First-principles data

Q: What does r²SCAN+rVV10, with independent particles give for Bi2CdMgLi2 (P-4m2, tetragonal) (gap: own, wavelength: 365, period: 100, width: 30, height: 150)?
A: The film's refractive index n at 365 nm is 4.07 and the film's extinction coefficient k at 365 nm is 2.57.